hydroxylated α-cristobalite SiO₂(101) (single silanols, 4.9 OH/nm²), band of the O-H stretch of OH bonded to Hf (the lower in wavenumber of 2 such; one mode per cell) at the reacting site after the step Hf-O-H* + SiH3(NiPr2) → Hf-O-SiH3* + HNiPr2 (earlier: HfCl4 binds at O-H and loses Cl as HCl, then H2O replaces the grafted group's Cl with OH, releasing HCl (three times)), 1.6 nm² supercell
functional: r2SCAN+rVV10
remark: such values missed their lab check in r2SCAN+rVV10; the product may have lower forms
harmonic normal-mode frequency: 3813 cm^-1
anharmonic frequency (Morse estimate): 3629 cm^-1
harmonic freq. (deuterated, H → D): 2775 cm^-1

H/Si(100)-(2×1) at 1 ML coverage (one H on each dimerized Si), band of the antisymmetric C-H stretch of CH3 bonded to N (one mode per cell) at the reacting site after the step Si-H* + Hf(NEtMe)4 → Si-NEtMe* + HfH(NEtMe)3, 1.2 nm² supercell
functional: DFT (PBEsol)
remark: the product may have lower forms
harmonic normal-mode frequency: 3010 cm^-1